At the PBEsol+SOC level, TiNiSi-type MnCoSi shows a DOS within ~0.4 eV of E_F of 0.623 states/eV per atom, a maximum local spin moment of 2.963 μ_B and a maximum on-site orbital magnetic moment (absolute value) of 0.030 μ_B. Measurements on MnCoSi (Pnma) find an ordered moment of 2.6 μB (TiNiSi type, for Mn).